First-principles data

crystal	system	functional	remark	breaking Mo-Cl bond distance at the TS [Å]	q_ads(TS), net Bader charge [e]	ZPVE correction to the forward barrier height [eV]
the reaction MoCl4* → MoCl3* + Cl* on Mo(321) precovered with 7.2 Cl per nm²	1.11 nm² cell	rev-vdW-DF2	the saddle has no imaginary mode on a rigid slab; the layer rearranges into a higher form than its reference, and a lower one may exist; the saddle is mainly another motion than the bond's breaking	2.65	-1.51	0.00
chlorine transfer to the surface (MoOCl4* → MoOCl3* + Cl*) on tetragonal MoSi2(112) with Si termination and an initial Cl adatom density of 6.5 nm⁻²	periodic surface cell of 1.24 square nanometres	rev-vdW-DF2	the saddle has no imaginary mode on a rigid slab; the surface itself rearranges; the layer rearranges into a higher form than its reference, and a lower one may exist; may include a further rebuilding of the surface	3.18	-2.26	0.01